{"compound": "MnP2O7", "space_group": "P6_3/m, hexagonal", "method": "r2SCAN+U", "bulk over shear modulus": 1.36, "longitudinal sound speed [km/s]": 7.17, "transverse sound speed [km/s]": 4.37, "mean sound speed [km/s]": 4.83, "Debye temperature [K]": 624, "minimum lattice thermal conductivity [W/(m K)]": 1.7}